{"compound": "HfSeS", "system": "sheet", "method": "LDA", "remark": "doubtful", "ionization energy [eV]": 6.0}
{"compound": "chromium oxide bromide", "system": "two-dimensional crystal", "method": "PBEsol", "ionization energy [eV]": 5.1}
{"compound": "titanium disulphide", "system": "two-dimensional crystal", "method": "r2SCAN", "ionization energy [eV]": 6.1}
{"compound": "tin(II) oxide", "system": "two-dimensional crystal, uniaxial strain of +4.8% parallel to the shortest primitive vector, no Poisson relaxation", "method": "r2SCAN", "ionization energy [eV]": 5.5}